Calculated properties

InGaSb2 (space group P4/mmm) (+2% uniaxial strain along [110]) was studied in PET-OMat-S (machine-learned potential), where its ΔE vs. the undeformed cell equals 3.147 meV/atom and its σ (uniaxial, tension positive) equals 1.815 GPa.

InBi (space group P4/nmm) (uniaxial strain ε = +1% along [110]) was studied in MACE-MPA-0 (machine-learned potential), where its ΔE vs. the undeformed cell equals 0.224 meV/atom and its σ (uniaxial, tension positive) equals 0.231 GPa.

Within PET-OMat-S (machine-learned potential), cubic Nb₃Sn ((110)-plane biaxial strain: -2%) is found to have a ΔE vs. the undeformed cell of 8.282 meV/atom and an average in-plane normal stress (+ tensile, − compressive) of -4.008 GPa.

Within GGA-PBEsol, CoPSe (space group P2₁/c) ((100)-plane biaxial strain: -1.2%) is found to have a ΔE vs. the undeformed cell of 5.284 meV/atom and an average in-plane normal stress (+ tensile, − compressive) of -4.889 GPa.

Mg₃NbAu₄ (space group P4/mmm) ((001)-plane biaxial strain: +1%) was studied in MS-PBEl, where its ΔE vs. the undeformed cell equals 1.042 meV/atom and its average in-plane normal stress (+ tensile, − compressive) equals 0.928 GPa.

ordered Pb₂SnS₁.₅Se₁.₅ (space group Cm) (-1.5% equibiaxial strain in (100), other strain components zero) was studied in optB88-vdW, where its ΔE vs. the undeformed cell equals 3.396 meV/atom and its average in-plane normal stress (+ tensile, − compressive) equals -1.318 GPa.

MgPb₃Se₂Te₂ (space group R3m) (-3% equibiaxial strain in (101̄0), other strain components zero) was studied in PET-OMat-S (machine-learned potential), where its ΔE vs. the undeformed cell equals 17.66 meV/atom and its average in-plane normal stress (+ tensile, − compressive) equals -3.375 GPa.

Within MACE-MPA-0+D3(BJ) (machine-learned potential), Sc₂BiSbSe₆ (space group Cm) (under +3% shear between [001] and [010]) is found to have a ΔE vs. the undeformed cell of 1.881 meV/atom and a shear stress of 0.799 GPa.

Within r2SCAN+D3(BJ), rhombohedral Sb₂Te₃ (under +1.2% shear between [112̄0] and [11̄00]) is found to have a ΔE vs. the undeformed cell of 0.425 meV/atom and a shear stress of 0.347 GPa.

NiAs-type IrSn ((112̄0)-plane biaxial strain: +0.75%) was studied in PET-OMAD-S (machine-learned potential), where its ΔE vs. the undeformed cell equals 1.239 meV/atom and its average in-plane normal stress (+ tensile, − compressive) equals 1.296 GPa.

Within PET-OMat-S (machine-learned potential), W (space group Fd-3m) (+2.25% biaxial strain in the (001) plane, other dimensions held) is found to have a ΔE vs. the undeformed cell of 27.69 meV/atom and an average in-plane normal stress (+ tensile, − compressive) of 11.01 GPa.

Within SevenNet-l3i5 (machine-learned potential), CoNi₅ (space group P2/m) ((100)-plane biaxial strain: +1.5%) is found to have a ΔE vs. the undeformed cell of 5.730 meV/atom and an average in-plane normal stress (+ tensile, − compressive) of 5.583 GPa.

Ba₄Zr₃S₁₀ (space group I4/mmm) (uniaxial strain ε = +1.5% along [110]) was studied in GGA-PBEsol, where its ΔE vs. the undeformed cell equals 1.452 meV/atom and its σ (uniaxial, tension positive) equals 1.212 GPa.

Within GGA-PBEsol, CSi5 (space group C222) (+3% biaxial strain in the (010) plane) is found to have a ΔE vs. the undeformed cell of 17.55 meV/atom and an average in-plane normal stress (+ tensile, − compressive) of 5.486 GPa.

Within MACE-MPA-0 (machine-learned potential), Ba₂SnTe₃ (space group C2/c) ((001)-plane biaxial strain: -0.75%) is found to have a ΔE vs. the undeformed cell of 0.803 meV/atom and an average in-plane normal stress (+ tensile, − compressive) of -0.420 GPa.

Ta5Nb3 (space group P4/mmm) (+1.5% biaxial strain in the (001) plane, other dimensions held) was studied in SevenNet-l3i5 (machine-learned potential), where its ΔE vs. the undeformed cell equals 10.02 meV/atom and its average in-plane normal stress (+ tensile, − compressive) equals 5.636 GPa.

Ir₃Fe₃Cu₂ (space group Cmmm) ((001)-plane biaxial strain: -2.4%) was studied in PET-OMat-S (machine-learned potential), where its ΔE vs. the undeformed cell equals 14.09 meV/atom and its average in-plane normal stress (+ tensile, − compressive) equals -7.388 GPa.

Within SevenNet-l3i5 (machine-learned potential), La4N2O3 (space group C2/m) (+0.8% biaxial strain in the (001) plane) is found to have a ΔE vs. the undeformed cell of 1.038 meV/atom and an average in-plane normal stress (+ tensile, − compressive) of 1.072 GPa.

Within MACE-MPA-0 (machine-learned potential), TaPtSi (space group Pnma) (+1.5% equibiaxial strain in (001), other strain components zero) is found to have a ΔE vs. the undeformed cell of 11.83 meV/atom and an average in-plane normal stress (+ tensile, − compressive) of 7.904 GPa.

Cs₂KGaF₆ (space group Fm3̄m) (uniaxial strain ε = +3% along [001]) was studied in PET-OMat-S+D3(BJ) (machine-learned potential), where its ΔE vs. the undeformed cell equals 2.728 meV/atom and its σ (uniaxial, tension positive) equals 1.479 GPa.

wurtzite CdO (uniaxial strain ε = -1% along [112̄0]) was studied in AM05, where its ΔE vs. the undeformed cell equals 0.255 meV/atom and its σ (uniaxial, tension positive) equals -0.523 GPa.

Within PET-OMAD-S (machine-learned potential), MgCd₅ZnTe₇ (space group R3m) (uniaxial strain ε = -2% along [112̄0]) is found to have a ΔE vs. the undeformed cell of 1.735 meV/atom and a σ (uniaxial, tension positive) of -0.829 GPa.

Within MACE-MPA-0 (machine-learned potential), Pt₂Al (space group Pmma) ((100)-plane biaxial strain: -1%) is found to have a ΔE vs. the undeformed cell of 3.216 meV/atom and an average in-plane normal stress (+ tensile, − compressive) of -3.471 GPa.

Within GGA-PBEsol, rocksaline MgMoN₂ ((0001)-plane biaxial strain: +3%) is found to have a ΔE vs. the undeformed cell of 34.90 meV/atom and an average in-plane normal stress (+ tensile, − compressive) of 18.66 GPa.

Within r2SCAN+rVV10, SiTe (space group Cmc2₁) (uniaxial strain ε = +0.75% along [001]) is found to have a ΔE vs. the undeformed cell of 0.488 meV/atom and a σ (uniaxial, tension positive) of 0.736 GPa.

Within PET-OMat-S (machine-learned potential), MoCo4Al5 (space group P4/mmm) (-2.4% biaxial strain in the (001) plane) is found to have a ΔE vs. the undeformed cell of 9.962 meV/atom and an average in-plane normal stress (+ tensile, − compressive) of -5.066 GPa.

SiSb₄Te₇ (space group P3̄m1) ((0001)-plane biaxial strain: +1.2%) was studied in r2SCAN+rVV10, where its ΔE vs. the undeformed cell equals 2.184 meV/atom and its average in-plane normal stress (+ tensile, − compressive) equals 0.926 GPa.

orthorhombic Bi₂Se₃ (under +1.5% shear between [010] and [001]) was studied in GFN1-xTB (tight binding) (remark: doubtful: it relaxed to a cell whose proportions differ from the given one's by over 8%), where its ΔE vs. the undeformed cell equals 0.782 meV/atom and its shear stress equals 0.661 GPa.

PtCu₅Al₄ (space group P3m1) ((0001)-plane biaxial strain: -3.6%) was studied in HSE, where its ΔE vs. the undeformed cell equals 30.49 meV/atom and its average in-plane normal stress (+ tensile, − compressive) equals -10.56 GPa.

ordered In₀.₄Ga₀.₆P (space group Cm) (uniaxial strain ε = +2.4% along [010]) was studied in GFN1-xTB (tight binding), where its ΔE vs. the undeformed cell equals 3.723 meV/atom and its σ (uniaxial, tension positive) equals 2.095 GPa.

Within PET-OMAD-S+D3(BJ) (machine-learned potential), Cd₂Zn₄S₂TeSe₃ (space group Cm) (uniaxial strain ε = +2% along [001]) is found to have a ΔE vs. the undeformed cell of 1.784 meV/atom and a σ (uniaxial, tension positive) of 1.260 GPa.

Within r²SCAN, L10 AuCu (space group P4/mmm) ((100)-plane biaxial strain: -4.5%) (remark: doubtful) is found to have a ΔE vs. the undeformed cell of 13.45 meV/atom.